DFT results

Compound & System & Method & Remark & Result \\
\hline
glassy InGaZnO$_{4}$ & O atom (bonded to 2 Ga and 1 Zn at 1.83 to 1.88 Å), quenched sample no. 2, free of defects & r2SCAN & such values missed their lab check; a learned potential made the glass & oxygen-17 quadrupolar coupling C_Q 5.16 MHz; EFG asymmetry parameter η 0.31 \\
amorphous In-Ga oxide (In:Ga = 1:1) & O atom (bonded to 1 In and 2 Ga; 2.78 Å from the defect) at an O vacancy holding one H (charge +1; as H on metal; the missing O was bonded to 3 In; nearest metals In at 2.0 Å, In at 2.1 Å, In at 2.5 Å, Ga at 3.2 Å and In at 3.5 Å) & LAK on r2SCAN geometries & such values missed their lab check; a learned potential made the glass & oxygen-17 quadrupolar coupling C_Q 5.72 MHz \\
glassy Ga$_{2}$O$_{3}$ & O atom (bonded to 3 Ga; 3.19 Å from the defect) at an O vacancy (charge +2; the missing O was bonded to 3 Ga; nearest metals Ga at 1.7 Å, Ga at 2.0 Å, Ga at 2.0 Å, Ga at 3.0 Å and Ga at 3.5 Å) & LAK on r2SCAN geometries & such values missed their lab check; a learned potential made the glass; includes a lasting rearrangement of the glass & oxygen-17 quadrupolar coupling C_Q 5.22 MHz \\
amorphous In-Ga-Zn oxide (In:Ga:Zn = 2:1:3) & O atom (bonded to 1 In, 1 Ga and 1 Zn at 1.85 to 2.12 Å), defect-free, quenched sample 1 & r2SCAN & such values missed their lab check; a learned potential made the glass & oxygen-17 quadrupolar coupling C_Q 4.34 MHz; EFG asymmetry parameter η 0.59 \\